cubic Mg2Si (#225), -2.25% uniaxial strain along [110] by PBEsol → bulk modulus 60 GPa; vs experimental value: unstrained Mg2Si (Fm-3m): bulk modulus = 57 GPa